Task: estimate the r2SCAN+D4 result for monoclinic P₂ICl₇ [P2₁].
Answer: net spin moment 0.00 μB/atom